Calculated properties

When B8 Hf5 Mg3 (space group P-3m1) is calculated with r²SCAN, the critical shear strain γ_c at peak stress is 5 % and the theoretical shear strength of the (001) planes in the a direction is 2.1 GPa.